| Crystal | Space group | System | Method | Remark | Critical engineering strain ε_c at peak tensile stress [%] |
|---|---|---|---|---|---|
| Sn | I41/amd | white-tin structure type, loaded in tension along [100], other stresses relaxed | DFT (r2SCAN) | not checked against measurements; the functionals may not fail in the same way; the crystal gives way abruptly | 4.7 |
| Ni2Al3 | P-3m1 | Ni2Al3-type (D5₁₃), [10-10] uniaxial-stress tension | DFT (r2SCAN) | not checked against measurements | 17.5 |